Simulation summary

Task: estimate the r²SCAN+rVV10, with faces that a learned potential relaxed and DFT didn't result for YWB4 (No. 55).
Answer: E_f (5 nm NP, from slabs relaxed by MLIP, not DFT) -0.406 eV/atom